First-principles data

Ce$_3$N$_8$Nd$_4$Sm (space group R-3m, rhombohedral)
functional: DFT-r2SCAN
net moment μ$_{net}$ not counting the 4f electrons of Nd and Sm: 0.00 μB per formula unit